Simulation summary

atomic chlorine on the silicon-terminated (112) face of tetragonal MoSi2 precovered with molybdenum at 19.4 atoms/nm², 1.24 nm² cell by r2SCAN+rVV10//rev-vdW-DF2 (remark: the same calculation in rev-vdW-DF2 missed its lab check on clean surfaces; the surface itself rearranges; the layer rearranges into a lower form than its reference) -> adsorption energy ΔE_ads (exothermic negative) -5.14 eV, ΔE_ads relative to the clean surface (positive = weaker adsorption) -1.27 eV
Cr(CO)6 adsorbate on non-crystalline Al2O3 with an areal density of 7.2 OH groups per nm², coverage 0.90 per nm², intact by ωB97M-V//r2SCAN+rVV10 (remark: not checked against measurements; one small patch, and a learned potential made the glass; the surface is metastable, as it has a lower form; a bond of the surface opens) -> adsorbate binding energy E_b (more negative = stronger binding) -0.85 eV